Simulation summary

Crystal & Symmetry & Theory & Bulk modulus [GPa] \\
\hline
fluorite protactinium(IV) oxide & - & r2SCAN & 220 \\
tetragonal vanadium nickel phosphide (VNiP) & No. 129 & r2SCAN & 226 \\